O vacancy decorated with 2 F atoms near the amorphous SiO₂/amorphous InGaZnO₄ interface (at a depth of 1.2 Å in amorphous InGaZnO₄ from interface 2) was studied in r2SCAN (remark: one site in one model; includes a wider rearrangement of the stack; a lower structure may be missing; not checked against measurements), where its EB (bound if positive) relative to 2 separate interstitial F atoms at 5.1 Å in a-InGaZnO₄, for EF = E_VBM(a-InGaZnO₄) equals 0.92 eV and its energy gained by binding 2 separate interstitial F atoms from 5.1 Å into a-InGaZnO₄ (positive if bound), EF at the middle of the a-InGaZnO₄ band gap equals 2.98 eV.